Simulation summary

r2SCAN molecular dynamics gives one impact of a neutral 25 eV Ar atom on fluorinated monoclinic HfO2(-111), with 18.3 F per nm², after adding 3.1 HF per nm² (incident along the normal, aimed at a point 0.1 Å from the highest Hf atom, on a line that passes 0.82 Å from F 1.7 Å above the top and 0.10 Å from Hf at the top, slab at 0 K, depths below the host's highest atom, negative above it) (remark: the total energy wasn't well conserved; one trajectory, not a mean) an Ek(slab) after 53 fs of 11.13 eV, an Ek(slab) after 64.9 fs of 10.53 eV, an Ek(slab) after 76.9 fs of 9.92 eV, an Ek(slab) after 88.9 fs of 8.30 eV, an Ek(slab) after 129.1 fs of 8.64 eV and an Ek(slab) after 290.1 fs of 8.27 eV.
r2SCAN molecular dynamics gives one impact of a neutral 50 eV Ar atom on restructured amorphous Si₃N₄ with fluorine and NH (incident at 75° from the normal, on a line that passes 0.80 Å from H 0.7 Å above the top and 1.53 Å from N at the top, slab at 0 K, depths below the host's highest atom, negative above it) (remark: one trajectory, not a mean; a learned potential made the glass) an Ek(slab) after 27.3 fs of 3.71 eV, an Ek(slab) after 31.9 fs of 5.37 eV, an Ek(slab) after 41.2 fs of 4.85 eV, an Ek(slab) after 54.8 fs of 6.40 eV, an Ek(slab) after 67.2 fs of 15.50 eV and an Ek(slab) after 78.4 fs of 14.04 eV.